First-principles data

r2SCAN predicts that RbInW₂O₈ (P3̄m1) has an effective static dielectric constant seen by a point charge of 5.6.
r2SCAN gives Sr₃O(CO₄) (Pnma) an effective static dielectric constant seen by a point charge of 12.4.
PBEsol predicts that Li₂BaCaH₆ (P4/mmm) has an effective static dielectric constant seen by a point charge of 28.9.
r2SCAN gives NaLiCO₃ (C2/m) an effective static dielectric constant seen by a point charge of 9.5.